{"compound": "Ti6SiC2", "space_group": "P-6", "method": "DFT (r2SCAN)", "atomic volume [Å^3/atom]": 12.9}